compound, symmetry, functional, result
skutterudite BaRu4Sb12, -, r2SCAN meta-GGA, "spin polarisation of the current, negative for the minority spin 0.00 %; lowest plasma frequency of any direction 1.55 eV; highest plasma frequency of any direction 1.55 eV; resistivity times mean free path 62.6 10⁻¹⁶ Ω m²; resistivity times mean free path, along the best axis 62.6 10⁻¹⁶ Ω m²; resistivity times mean free path, along the worst axis 62.6 10⁻¹⁶ Ω m²"
Cs3Hg6Tl, R-3m, r2SCAN meta-GGA, "spin polarisation of the current, negative for the minority spin 0.00 %; lowest plasma frequency of any direction 1.56 eV; highest plasma frequency of any direction 3.16 eV; resistivity times mean free path 35.3 10⁻¹⁶ Ω m²; resistivity times mean free path, along the best axis 18.6 10⁻¹⁶ Ω m²; resistivity times mean free path, along the worst axis 64.2 10⁻¹⁶ Ω m²"
Tc2Si, Pnma, r2SCAN meta-GGA, "spin polarisation of the current, negative for the minority spin 0.00 %; lowest plasma frequency of any direction 2.46 eV; highest plasma frequency of any direction 4.24 eV; resistivity times mean free path 12.3 10⁻¹⁶ Ω m²; resistivity times mean free path, along the best axis 7.8 10⁻¹⁶ Ω m²; resistivity times mean free path, along the worst axis 19.9 10⁻¹⁶ Ω m²"
Hf2Si, I4/mcm, r2SCAN meta-GGA, "spin polarisation of the current, negative for the minority spin 0.00 %; lowest plasma frequency of any direction 2.79 eV; highest plasma frequency of any direction 4.81 eV; resistivity times mean free path 20.3 10⁻¹⁶ Ω m²; resistivity times mean free path, along the best axis 11.8 10⁻¹⁶ Ω m²; resistivity times mean free path, along the worst axis 31.6 10⁻¹⁶ Ω m²"
KPb4Se5, I4/m, r2SCAN meta-GGA, "spin polarisation of the current, negative for the minority spin 0.00 %; lowest plasma frequency of any direction 1.88 eV; highest plasma frequency of any direction 2.90 eV; resistivity times mean free path 32.6 10⁻¹⁶ Ω m²; resistivity times mean free path, along the best axis 22.4 10⁻¹⁶ Ω m²; resistivity times mean free path, along the worst axis 42.4 10⁻¹⁶ Ω m²"
ZrRhCu2, Pmmn, r²SCAN+rVV10, "spin polarisation of the current, negative for the minority spin 0.00 %; root-mean-square Fermi velocity 4.40 10⁵ m/s; lowest plasma frequency of any direction 3.58 eV; resistivity times mean free path 14.1 10⁻¹⁶ Ω m²; resistivity times mean free path, along the best axis 10.1 10⁻¹⁶ Ω m²; resistivity times mean free path, along the worst axis 19.9 10⁻¹⁶ Ω m²"
NiRhSn4, I422, r2SCAN meta-GGA, "spin polarisation of the current, negative for the minority spin 0.00 %; lowest plasma frequency of any direction 4.08 eV; highest plasma frequency of any direction 4.89 eV; resistivity times mean free path 17.6 10⁻¹⁶ Ω m²; resistivity times mean free path, along the best axis 16.0 10⁻¹⁶ Ω m²; resistivity times mean free path, along the worst axis 21.8 10⁻¹⁶ Ω m²"
Rb2Sb3Te6, C2/m, r²SCAN+rVV10, "spin polarisation of the current, negative for the minority spin 0.00 %; root-mean-square Fermi velocity 3.54 10⁵ m/s; lowest plasma frequency of any direction 0.48 eV; resistivity times mean free path 48.9 10⁻¹⁶ Ω m²; resistivity times mean free path, along the best axis 32.8 10⁻¹⁶ Ω m²; resistivity times mean free path, along the worst axis 872.9 10⁻¹⁶ Ω m²"
HfZr3O, Pm-3m, r2SCAN meta-GGA, "spin polarisation of the current, negative for the minority spin 0.00 %; lowest plasma frequency of any direction 4.63 eV; highest plasma frequency of any direction 4.63 eV; resistivity times mean free path 11.2 10⁻¹⁶ Ω m²; resistivity times mean free path, along the best axis 11.2 10⁻¹⁶ Ω m²; resistivity times mean free path, along the worst axis 11.2 10⁻¹⁶ Ω m²"
NbBe2, P6_3/mmc, r²SCAN+rVV10, "spin polarisation of the current, negative for the minority spin 0.00 %; root-mean-square Fermi velocity 3.43 10⁵ m/s; lowest plasma frequency of any direction 3.14 eV; resistivity times mean free path 16.6 10⁻¹⁶ Ω m²; resistivity times mean free path, along the best axis 14.3 10⁻¹⁶ Ω m²; resistivity times mean free path, along the worst axis 18.0 10⁻¹⁶ Ω m²"
Y4Pd3Ga, Pmm2, r2SCAN meta-GGA, "spin polarisation of the current, negative for the minority spin 0.00 %; lowest plasma frequency of any direction 2.02 eV; highest plasma frequency of any direction 4.04 eV; resistivity times mean free path 19.7 10⁻¹⁶ Ω m²; resistivity times mean free path, along the best axis 12.2 10⁻¹⁶ Ω m²; resistivity times mean free path, along the worst axis 46.9 10⁻¹⁶ Ω m²"
Ba2PtZn, Amm2, r2SCAN meta-GGA, "spin polarisation of the current, negative for the minority spin 0.00 %; lowest plasma frequency of any direction 2.49 eV; highest plasma frequency of any direction 3.48 eV; resistivity times mean free path 23.8 10⁻¹⁶ Ω m²; resistivity times mean free path, along the best axis 20.6 10⁻¹⁶ Ω m²; resistivity times mean free path, along the worst axis 33.0 10⁻¹⁶ Ω m²"
Pd3Se4, Fd-3m, r2SCAN meta-GGA, "spin polarisation of the current, negative for the minority spin 0.00 %; lowest plasma frequency of any direction 2.86 eV; highest plasma frequency of any direction 2.86 eV; resistivity times mean free path 23.7 10⁻¹⁶ Ω m²; resistivity times mean free path, along the best axis 23.7 10⁻¹⁶ Ω m²; resistivity times mean free path, along the worst axis 23.7 10⁻¹⁶ Ω m²"
Mg4AuSn, Pnma, r2SCAN meta-GGA, "spin polarisation of the current, negative for the minority spin 0.00 %; lowest plasma frequency of any direction 3.77 eV; highest plasma frequency of any direction 5.90 eV; resistivity times mean free path 17.7 10⁻¹⁶ Ω m²; resistivity times mean free path, along the best axis 12.6 10⁻¹⁶ Ω m²; resistivity times mean free path, along the worst axis 23.2 10⁻¹⁶ Ω m²"
Ti4CN, P2_1/c, r2SCAN meta-GGA, "spin polarisation of the current, negative for the minority spin 0.00 %; lowest plasma frequency of any direction 3.26 eV; highest plasma frequency of any direction 3.52 eV; resistivity times mean free path 14.4 10⁻¹⁶ Ω m²; resistivity times mean free path, along the best axis 12.5 10⁻¹⁶ Ω m²; resistivity times mean free path, along the worst axis 16.7 10⁻¹⁶ Ω m²"
ScHfSb, I4/mmm, r2SCAN meta-GGA, "spin polarisation of the current, negative for the minority spin 0.00 %; lowest plasma frequency of any direction 2.83 eV; highest plasma frequency of any direction 3.72 eV; resistivity times mean free path 15.0 10⁻¹⁶ Ω m²; resistivity times mean free path, along the best axis 13.2 10⁻¹⁶ Ω m²; resistivity times mean free path, along the worst axis 20.8 10⁻¹⁶ Ω m²"
LiSc4Ni3, I4/mmm, r2SCAN meta-GGA, "spin polarisation of the current, negative for the minority spin 0.00 %; lowest plasma frequency of any direction 2.68 eV; highest plasma frequency of any direction 4.13 eV; resistivity times mean free path 13.6 10⁻¹⁶ Ω m²; resistivity times mean free path, along the best axis 11.5 10⁻¹⁶ Ω m²; resistivity times mean free path, along the worst axis 22.0 10⁻¹⁶ Ω m²"
Bi5S7, C2/m, r²SCAN+rVV10, "spin polarisation of the current, negative for the minority spin 0.00 %; root-mean-square Fermi velocity 4.52 10⁵ m/s; lowest plasma frequency of any direction 1.20 eV; resistivity times mean free path 36.5 10⁻¹⁶ Ω m²; resistivity times mean free path, along the best axis 24.6 10⁻¹⁶ Ω m²; resistivity times mean free path, along the worst axis 110.9 10⁻¹⁶ Ω m²"
CuIn2Se4, I-4, r²SCAN+rVV10, "spin polarisation of the current, negative for the minority spin 0.00 %; root-mean-square Fermi velocity 3.15 10⁵ m/s; lowest plasma frequency of any direction 2.54 eV; resistivity times mean free path 24.6 10⁻¹⁶ Ω m²; resistivity times mean free path, along the best axis 24.4 10⁻¹⁶ Ω m²; resistivity times mean free path, along the worst axis 25.1 10⁻¹⁶ Ω m²"
CaRu2As2, I4/mmm, r²SCAN+rVV10, "spin polarisation of the current, negative for the minority spin 0.00 %; root-mean-square Fermi velocity 6.19 10⁵ m/s; lowest plasma frequency of any direction 3.48 eV; resistivity times mean free path 20.4 10⁻¹⁶ Ω m²; resistivity times mean free path, along the best axis 15.1 10⁻¹⁶ Ω m²; resistivity times mean free path, along the worst axis 24.7 10⁻¹⁶ Ω m²"
Ti6Al2C, Fm-3m, r2SCAN meta-GGA, "spin polarisation of the current, negative for the minority spin -2 %; lowest plasma frequency of any direction 1.97 eV; highest plasma frequency of any direction 1.97 eV; resistivity times mean free path 20.0 10⁻¹⁶ Ω m²; resistivity times mean free path, along the best axis 20.0 10⁻¹⁶ Ω m²; resistivity times mean free path, along the worst axis 20.0 10⁻¹⁶ Ω m²"
Y4Sb3S, R-3m, r²SCAN+rVV10, "spin polarisation of the current, negative for the minority spin 0.00 %; root-mean-square Fermi velocity 6.50 10⁵ m/s; lowest plasma frequency of any direction 2.03 eV; resistivity times mean free path 35.8 10⁻¹⁶ Ω m²; resistivity times mean free path, along the best axis 28.4 10⁻¹⁶ Ω m²; resistivity times mean free path, along the worst axis 75.2 10⁻¹⁶ Ω m²"
Ba2N, R-3m, r²SCAN+rVV10, "spin polarisation of the current, negative for the minority spin 0.00 %; root-mean-square Fermi velocity 3.01 10⁵ m/s; lowest plasma frequency of any direction 0.74 eV; resistivity times mean free path 36.7 10⁻¹⁶ Ω m²; resistivity times mean free path, along the best axis 26.4 10⁻¹⁶ Ω m²; resistivity times mean free path, along the worst axis 164.2 10⁻¹⁶ Ω m²"